With rev-vdW-DF2, we obtain for Sc₂Rh₄ZnAl (P4/mmm) a near-Fermi-level density of states (DOS, window half-width ≈ 0.2 eV) of 0.329 states/eV per atom.